First-principles data

ordered Zn2Ga0.5Al2.5 (C2/m, no. 12) by r2SCAN meta-GGA → average volume of zinc atoms by Bader partitioning 17.3 Å³, average volume of gallium atoms by Bader partitioning 19.9 Å³, average volume of aluminum atoms by Bader partitioning 14.1 Å³
BaAg2InSn (Imm2, no. 44) by r2SCAN meta-GGA → average volume of barium atoms by Bader partitioning 28.5 Å³, average volume of silver atoms by Bader partitioning 25.4 Å³, average volume of indium atoms by Bader partitioning 26.0 Å³, average volume of tin atoms by Bader partitioning 30.7 Å³